Computed values

Compound & Symmetry & Case & Theory & Theoretical energy gap [eV] \\
\hline
GeSi10C5 & P3m1 & at 16 GPa & LAK & 0.0 \\